* stannite-type Cu2CdGeTe4 (110) surface: r²SCAN+rVV10 (remark: may be polar) specific surface energy 0.5 J/m²
* As2Te2S (R-3m, #166): r²SCAN+rVV10 net magnetization 0.0 μB/atom
* ScInTe3 (Cmc21): DFT-HSE06 net magnetization 0.0 μB/atom
* CsCrN2 (110) surface (Fd-3m, #227): DFT-r2SCAN specific surface energy 0.6 J/m²